DFT results

Q: What does rev-vdW-DF2 give for single Na atom on freestanding 1H-TaS2 monolayer with an S divacancy formed by removing the top and bottom S atoms of one column (at the lowest-energy site)?
A: The distance from the sheet's mid-plane is 2.95 Å, the Q_B(Na) is 0.87 e, the Hirshfeld spin population of Na, N↑ − N↓ is 0.03 μB, the net spin moment is 1.71 μB, the shortest Na–S interatomic distance is 3.06 Å and the shortest Na–Ta interatomic distance is 3.27 Å.

Task: estimate the r²SCAN+rVV10 result for Pt adatom on freestanding pristine 1H-WSe2 monolayer, biaxially stretched by 2% (saddle-point geometry for through-sheet diffusion) (remark: the top is a crossing of two electronic states).
Answer: distance from the sheet's mid-plane 1.13 Å, Q_B(Pt) -0.43 e, Hirshfeld spin population of Pt, N↑ − N↓ 0.03 μB, net spin moment 0.0 μB, shortest Pt–Se interatomic distance 2.36 Å and shortest Pt–W interatomic distance 2.49 Å

Q: What does r²SCAN+rVV10 give for one In atom on free-standing pristine graphene, at 2% biaxial tension (at the transition state for passing through)?
A: The distance from the sheet's mid-plane is 1.36 Å, the Q_B(In) is 1.16 e, the Hirshfeld spin population of In, N↑ − N↓ is 0.28 μB, the net spin moment is 1 μB, the shortest In–C interatomic distance is 2.13 Å and the structural deformation energy of the sheet is 13.51 eV.

Q: What does r²SCAN+rVV10 give for one Cs atom on free-standing monolayer 1H-MoS2 with O in place of both S atoms of one column (where it lands) (remark: this method missed its lab check)?
A: The distance from the sheet's mid-plane is 3.91 Å.